one N atom replacing one O atom in amorphous In-Ga-Zn oxide (In:Ga:Zn atomic ratio 1:1:4), oxygen position formerly bound to gallium (1.83 Å), zinc (1.98 Å) and indium (2.05 Å) / hybrid DFT (HSE06) (remark: a learned potential made the glass; not checked against measurements, and a related check on crystals missed; one site in one model; includes a lasting rearrangement of the glass) / (−/+) defect level above the top of the valence band 1.97 eV
monoclinic HfO2 with a fluorinated (001) face carrying bridging fluorine at an areal density of 7.6 nm⁻², As atom (bonded to 3 H, and to Hf of the surface) of intact adsorbed AsH3, adsorption density 0.95 nm⁻² / r2SCAN+rVV10 (remark: one of several forms of this termination; the surface is metastable, as it has a lower form) / d_As-H 1.50 Å / d(As–Hf_surf) 2.94 Å / perpendicular height above the outermost heavy atom of the adsorbate-free substrate 1.6 Å
rutile GeO2 (space group P42/mnm), Rh on Ge's site, net spin 2 μB at charge +1 and 1 μB at charge 0 / DD-r2SCAN + one-dimensional multiphonon theory with HSE06 coupling (remark: other routes probably dominate; such values missed their lab check badly, and real capture can be far faster) / direct nonradiative multiphonon hole capture cross section at T = 300 K, initial charge state 0 2e-20 cm²
4H-silicon carbide (space group P6_3mc), scandium dopant on a silicon site adjacent to a fluorine dopant on a carbon site, global-minimum configuration found for each charge state / DD-r2SCAN (remark: not checked against measurements) / algebraically smallest eigenvalue of P_ij, the elastic dipole tensor, in the +1 charge state with E_F at the valence-band edge (positive if the crystal expands) 10.6 eV / median eigenvalue of P_ij for q = +1 and E_F = E_v (positive = lattice expansion) 15.2 eV / largest eigenvalue of the defect force-dipole tensor at charge +1, with the Fermi level at the valence band edge (positive when the defect expands the lattice) 23.3 eV
interstitial O near the monoclinic HfO2(001)/amorphous SiO2 interface, 0.3 Å into the monoclinic HfO2 from interface 2, bonded to 2 O at charge +2, bonded to 2 Hf + 1 Si at charge -2 / HISS (remark: one site in one model; the defect moves or rebonds away from this site; its depth differs with its charge; the same calculation in HSE06 missed its lab check) / effective Hubbard correlation energy U of the defect at charge +1 1.35 eV / effective Hubbard correlation energy U of the defect at charge 0 0.92 eV
amorphous ternary oxide containing gallium and zinc in a mole ratio of 1 to 5, Zn atom (bonded to 3 O; 3.91 Å from the defect) at an O vacancy holding one H (charge -1; as H on metal; the missing O was bonded to 4 Zn; nearest metals Zn at 1.6 Å, Zn at 1.8 Å, Zn at 1.8 Å, Zn at 2.5 Å and Zn at 3.4 Å) / HSE06 on r2SCAN geometries (remark: such values missed their lab check; a learned potential made the glass; metals trap two of the electrons, and in HSE06 such forms are almost never as stable as charge +1) / nuclear quadrupole coupling constant C_Q of ⁶⁷Zn 50.3 MHz
reaction Ru(acac)2(CO)2(g) + AlCl3(g) + 7/2 H2(g) → RuAl(s) + CH3CCC(CH3)O(g) + CH3CHO(g) + CH3CCH(g) + 2 CO(g) + 3 HCl(g) + 2 H2O(g), acac: acetylacetonate / optB88-vdW//rev-vdW-DF2 (remark: this method missed its lab check, putting depositions too far uphill) / electronic energy of reaction 8.06 eV / Gibbs reaction energy at 200 °C, all gases at 1 bar each 4.07 eV / Gibbs reaction energy at 300 °C, all gases at 1 bar each 3.25 eV / Gibbs reaction energy at 400 °C, all gases at 1 bar each 2.45 eV
gallium arsenide (GaAs), antimony dopant on a gallium site, total magnetic moment 0 μB for q = +2 and 1 μB for q = +1 / DFT (r2SCAN) (remark: such values missed their lab check) / FWHM at 0 K of the luminescence from electron capture by a centre of charge +2 0.13 eV / free-to-bound emission linewidth at 0 K (hole capture in charge state +1) 0.13 eV
Ti (space group P63/mmc), free-standing 1.07 nm diameter [0001] nanowire, 24 atoms per repeat / DFT (r2SCAN) (remark: magnetic here, unlike the bulk, perhaps spuriously; functionals differ widely on its moments) / max. site magnetic moment 1.09 Bohr magnetons / minimum atomic magnetic moment m_min (negative when opposite to the largest moment) -1.08 Bohr magnetons / net total of the atom-resolved magnetic moments (24-atom cell) 0.03 Bohr magnetons
intermediate in the gas-phase exchange of ligands between InH2Cl and BH3 to give InH3 and BH2Cl, spin multiplicity 1, containing both the breaking and the forming bonds / PBE0-D3(BJ)//ωB97X-D3(BJ) (remark: not checked against measurements) / H_rel (298 K, separated reactants as zero) -93.7 kJ/mol
nitrogen-doped polar orthorhombic Hf0.5Zr0.5O2 (space group Pca2_1), N on 3.12% of anion sites, compensating V_O on 1.56% of O sites, (111)-oriented film at +2% biaxial strain, single Hf16Zr16O61N2 special quasirandom structure, lowest unconstrained polarization-switching path found for 32 formula units / r2SCAN+rVV10 (remark: not checked against measurements) / ΔE_sw (switching barrier) 32.3 meV per formula unit
the reactant complex of the gas-phase protolysis Ta(CH3)(NH2)2Cl2 + NH3 → Ta(NH2)3Cl2 + CH4, singlet / ωB97X-D3(BJ) / entropy change from the isolated reactants at 298 K and 1 bar -153.4 J/(mol K) / net Hirshfeld charge on the first reactant moiety -0.25 e